Simulation summary

When an isolated slab with 6 metal-atom layers built from bulk ferroelectric Pca21 ZrO2 in the (100) orientation (spontaneous polarization along c, 1×2 cell, bare surfaces, co-doped with 1 Ta (on Zr) and 1 N (on O) per 51 Å², dopants in the outermost cation plane) is calculated with r2SCAN+rVV10 (remark: not checked against measurements), the d_min(Ta–N) is 1.98 Å and the change in bond vectors far from the dopant atoms (mean) is 0.01 Å.